DFT results

## AlAs (F4̄3m), PKA on the As sublattice, bonded to 4 Al, 144-atom cell at 0 K, kicked along [-0.2 -1 -0.57], 29° from pointing at a bonded neighbour, on a line that passes 1.2 Å from the Al atom 2.1 Å ahead, one trajectory after a recoil of 29.7 eV
RPBE on r2SCAN geometries results
remark: not checked against measurements
stored energy of the relaxed damage: 9.97 eV

## HfO₂, PKA on the Hf sublattice, monoclinic baddeleyite structure, axes a < b < c, β = 99°, bonded to 7 O, 192-atom cell at 0 K, kicked along [-1 0.71 -0.52], 22° from pointing at a bonded neighbour, on a line that passes 0.8 Å from the O atom 4.9 Å ahead, one trajectory after a recoil of 32.6 eV
PBEsol on r2SCAN geometries results
remark: not checked against measurements
stored energy of the relaxed damage: 4.76 eV